{"formula": "CdMn2Br6", "case": "neutral Br vacancy (V_Br) in a sheet, 36-site supercell", "xc": "DFT-HSE06", "conduction band minimum below the vacuum level [eV]": 3.1}
{"formula": "ScHf2NbCo8", "sg": "R3m", "case": "Pd substituting for Co (site 2 of 4), 1 in 24", "xc": "DFT-HSE06", "N(E) within ~0.4 eV of E_F [states/eV per atom]": 0.791}
{"formula": "MgIr2Zn6", "case": "(11-20)-oriented film, thickness ≈ 7 Å, indexed as {10-10} in the underlying hexagonal cell, Cd substituted for the outermost Zn", "xc": "HISS+SOC", "calculated band-gap energy [eV]": 0.0}
{"formula": "hexagonal SrAgP", "sg": "P6_3/mmc", "case": "(11-20) facet, d_slab = 8.7 Å", "xc": "DFT (LDA)", "conduction band minimum below the vacuum level [eV]": 3.1}